DFT results

Within B3LYP-D4/C-PCM with 12 explicit outer waters, [Ca(C$_{2}$O$_{4}$)(H$_{2}$O)$_{6}$] in water (dodecahedral, singlet, ligand bound by 2 carboxyl O; ligand, in any protonation state: oxalate) is found to have a mean bond length from Ca to the ligand's carboxyl O of 2.415 Å, a mean bond length from Ca to water of 2.519 Å, a number of hydrogen bonds donated to the outer waters of 10 and a number of hydrogen bonds accepted from the outer waters of 7.
aqueous [Ca(C2H3O2)(H2O)6]⁺ (dodecahedral, singlet, ligand bound by 2 carboxyl O; ligand, in any protonation state: acetate) was studied in B3LYP-D4/C-PCM with 12 explicit outer waters, where its mean bond length from Ca to the ligand's carboxyl O equals 2.508 Å, its mean bond length from Ca to water equals 2.489 Å, its number of hydrogen bonds donated to the outer waters equals 10 and its number of hydrogen bonds accepted from the outer waters equals 4.